Calculated properties

| Compound | Case | Theory | Remark | Log10 of the uptake rate on W(110) over that on Si3N4 (250 °C) |
|---|---|---|---|---|
| pristine W(110) compared with an amorphous Si3N4 surface carrying 4.3 NH2 and 4.3 NH groups per nm² | initial uptake of MoCl5 after the inhibitor (dimethylamino)dimethyl(octyl)silane (100 Pa; a layer with a one-molecule gap in each cell wherever it stays), at 10 Pa precursor | transition-state theory on optB88-vdW//r2SCAN+rVV10 (no better than guessing on published processes) | r2SCAN+rVV10 missed its lab check on sticking probabilities; first steps on ideal surfaces, not a film's selectivity; one patch of a glass that a learned potential made; the slab has a lower form; this approach missed its lab check on selectivity; uptake on Si3N4 may be too high; uptake on W(110) may be too high | 0.0 |